Within optB88-vdW, a neutral Sn vacancy in Mg4AlSn (space group P4/mmm) (24-atom cell) is found to have a density of electronic states g(E) within roughly 0.4 eV on either side of the Fermi level of 0.386 states/eV per atom. Cs₂BaCdAs₂ (space group P-4m2) was studied in PBEsol, where its polycrystalline shear modulus in the Voigt-Reuss-Hill approximation equals 8.97 GPa, its VRH Young's modulus equals 23.62 GPa, its c11 equals 35.42 GPa, its c12 equals 20.10 GPa, its c13 equals 12.82 GPa and its c33 equals 32.23 GPa. Within HSE06, Zr6In4AlGa (space group I4/mmm) is found to have a volume of 20.9 Å³/atom. Within PBEsol, a bromine substitutional on tellurium (12-fold site) in Pd₂₀Te₇ (space group R-3) (1 in every 14 substituted) is found to have a density of electronic states g(E) within roughly 0.4 eV on either side of the Fermi level of 0.462 states/eV per atom. The neutral zirconium vacancy (site 3 of 3) in Zr₅Ru₆Al (space group Immm) (supercell size: 24 atoms, reference: pure elements) was studied in HSE06 (remark: doubtful: it includes the strain energy of another functional's geometry), where its E_form equals 5.66 eV. CaMg₅Cu₂ (space group Immm) was studied in HSE06, where its density of electronic states g(E) within roughly 0.4 eV on either side of the Fermi level equals 0.407 states/eV per atom. Within MACE-MPA-0 (machine-learned potential), the (110) surface of CsBaIrH6 (space group F-43m) (8.8 Å film) is found to have a specific surface energy of 0.27 J m⁻². Within r2SCAN, Ba₂CaMgPt₄Ga₄ (space group C2/m) (remark: doubtful: it includes the strain energy of another functional's geometry) is found to have a formation energy of -0.87 eV/atom.